DFT results

| Crystal | Case | Functional | Theoretical band gap [eV] | lab value |
|---|---|---|---|---|
| BC8 elemental silicon | at 3 gigapascals | LDA (VWN) | 0.0 | Si (BC8, Ia-3) at ambient pressure: band gap 0.03 eV (direct) |